Simulation summary

Compound  Space group  System  Theory  Nearest-neighbor Gd–O distance (6 O atoms) [angstrom]  Gd–O bond-stretching force constant (6 nearest O neighbours) [eV/Å²]
MgO  Fm3̄m  gadolinium incorporated on the magnesium sublattice, charge +1  HSE06 hybrid DFT  2.20  7.0